DFT results

We ran r²SCAN on Zn substituting for Al at the (211) twin boundary in θ-CuAl2 (2.71 solute atoms per nm²) (remark: may include another fault beside the boundary) and found that its min. Zn-Cu interatomic distance, d_min is 2.45 Å, its min. Zn-Al interatomic distance, d_min is 2.52 Å, its net atomic charge of the Zn solute from Bader analysis is -0.51 e and its increase in normal expansion over the pure, solute-free grain boundary is -0.02 Å.

We ran r²SCAN on Zn at the Σ9 (114)[1-10] symmetric tilt boundary in face-centred cubic Cu (sitting substitutionally on Cu positions, solute excess counted as 0.92 solute atoms per nm²) (remark: a lower structure may exist) and found that its min. Zn-Cu interatomic distance, d_min is 2.54 Å, its net atomic charge of the Zn solute from Bader analysis is 0.28 e and its increase in normal expansion over the pure, solute-free grain boundary is 0.01 Å.